Simulation summary

| Crystal | Symmetry | System | Functional | Remark | Isotropic ¹¹⁹Sn hyperfine coupling a [MHz] | Axial ¹¹⁹Sn hyperfine coupling b (A∥ = a + 2b) [MHz] |
|---|---|---|---|---|---|---|
| rutile SnO2 | P42/mnm | Al on Sn's site next to F on O's site, charge +1, spin 1/2, about Cs symmetry, nucleus: Sn with 6 O at 2.05 to 2.11 Å, 4.62 Å from the atom with the most spin, mean of 2 alike | r2SCAN on HSE06 geometries | the isotropic part lacks core polarization | 49.3 | -1.14 |